DFT results

compound  case  theory  remark  vertical emission energy if radiative (electron capture at charge 0) [eV]  vertical photoionization energy (electron release from charge -1) [eV]
monoclinic Ga₂O₃  Sr_Ga, 6-fold O-coordinated Ga site, mean distance 2.00 Å, total magnetic moment 1 μB for q = 0 and 0 μB for q = -1  HSE  the same atoms are lower as another defect; such energies were too low in their lab check  1.90  4.21